DFT results

When Bi4As2S3 (P-3m1) is calculated with GW (G₀W₀@r²SCAN), the calculated smallest direct band-gap energy Eg,dir is 1.06 eV, the QP weight at the VBM is 0.75 and the quasi-particle pole strength at the conduction band bottom is 0.78.